| Compound | Symmetry | Method | Lowest optical phonon at the zone centre (negative if imaginary) [cm⁻¹] |
|---|---|---|---|
| Ga4AlN4P | R3m | DFT (PBEsol) | 63.67 |